Simulation summary

formula, space group, case, method, remark, result
Ni3Rh5, Cmmm, -, DFT-PBEsol, -, V/N 12.5 Å^3/atom
(110)-oriented GeAs₄O₁₂ surface, "Pbcn, No. 60", -, DFT-r2SCAN, -, IP 9.08 eV
TlUO2(HSeO3)(SeO3), P21/c, -, Boltzmann equation in r2SCAN, -, coherence fraction κC/(κP + κC) at room temperature from r2SCAN BTE calculations 55.57 %; highest-to-lowest directional ratio of lattice thermal conductivity κl at room temperature obtained by solving the BTE with r2SCAN force constants 1.59; mean relative spectral width of the phonon modes at room temperature from Boltzmann transport theory at the r²SCAN level 6.93 %
Na3Sr3GaP4, P63mc, (10-10) surface, r2SCAN+rVV10, -, surface formation energy 0.62 J/m^2
La₂SBr₂, "R-3m, No. 166", -, rev-vdW-DF2, -, calculated energy band gap 0.00 eV
HfAsSe, Immm, (010) surface, DFT-r2SCAN, -, work function 4.95 eV
(012)-oriented NaMg₄Ga surface, "Pmma, No. 51", -, DFT-r2SCAN, -, surface formation energy 0.60 J/m^2
(100)-oriented DyNi₄Si surface, "Cmmm, No. 65", nonmagnetic calculation, DFT-r2SCAN, -, surface formation energy 2.14 J/m^2
(100)-oriented SrLaMgTaO₆ surface, "P2₁, No. 4", -, DFT-r2SCAN, -, IP 6.43 eV
Er₃ScS₆, "P2₁/m, No. 11", -, r2SCAN+rVV10, -, maximum directional lattice thermal conductivity at room temperature from the Boltzmann transport equation with r2SCAN 4.79 W/m·K
LiSc₄GeTe₄, "I4/m, No. 87", -, "Meep, on r2SCAN+rVV10", -, wire-grid polarizer extinction ratio at 365 nm 23.0 dB; pass-axis transmittance of the wire grid at 365 nm 67 %
NbFe₃Ni₁₂, "Im-3m, No. 229", -, DFT-r2SCAN, -, ΔHf -0.13 eV/atom
In₃Te₂, "P-3m1, No. 164", -, r2SCAN+rVV10, -, ΔHf -0.22 eV/atom
K₅AgI₄, "I4/mmm, No. 139", -, derived from HSE06 and from r2SCAN's bands fitted to HSE06's (with spin-orbit coupling), -, calculated E_gap with SO coupling 2.07 eV
Pd₇Ag, "Fm-3m, No. 225", -, "Meep, on r2SCAN", -, wire-grid polarizer extinction ratio at 248 nm 18.1 dB; pass-axis transmittance of the wire grid at 248 nm 43 %
Mo₃Si₄, "I4/mmm, No. 139", -, time-dependent r2SCAN, -, TDDFT principal electron energy-loss peak position 22.0 eV
FeIr₄, "I4/m, No. 87", -, DFT-r2SCAN, -, bulk modulus B0 320 GPa
InGa₂Te₃, "C2/m, No. 12", -, r2SCAN+rVV10, -, net magnetic moment μ 0.00 Bohr magnetons per atom
aluminum monoselenide, "P6₃/mmc, No. 194", -, r2SCAN's bands fitted to HSE06's (with spin-orbit coupling), -, HSE06+SOC band gap of the bands used 1.60 eV
matsubaraite (Sr₄Ti₅Si₄O₂₂), "C2/m, No. 12", -, "HSE06, on the structure from r2SCAN", -, high-frequency dielectric constant (HSE06) 3.71
(110)-oriented La₅IrS₄ surface, "I4/mmm, No. 139", -, DFT-r2SCAN, -, surface formation energy 0.67 J/m^2
Hf₂Nb₂C₃, "R-3m, No. 166", spin-orbit: if heavy, "the Boltzmann equation for a metal (on r2SCAN's electron-phonon coupling, with PBEsol's spin-orbit correction)", -, "resistivity due to electron-phonon scattering at room temperature 21.68 μΩ-cm; electrical resistivity due to phonon scattering at room temperature in the direction of highest conductivity (r²SCAN plus any spin-orbit coupling correction) 20.50 μΩ-cm; r2SCAN electrical resistivity anisotropy ratio (max/min, including any SOC correction) 1.19; electron MFP at room temperature (r²SCAN, incl. SOC correction if any) 9.7 nm; Drude relaxation time at room temperature (r2SCAN, with any spin-orbit correction) 15.7 fs; r2SCAN resistivity of a square wire of width 8 nm at room temperature, including any spin-orbit correction 42.6 μΩ-cm"
La5CuBi3, P63/mcm, -, "r2SCAN, for the best-conducting or the mean polarisation", above a zero of ε1 at 1.20 eV that is too damped to count, energy ħω_pl of the lowest plasma resonance (highest-conductivity or mean polarisation) 10.59 eV
CuZnW₂O₈, "P1, No. 1", -, r2SCAN+U, -, mass per unit volume 7.82 g/cm³; energy above the convex hull of competing phases 5 meV/atom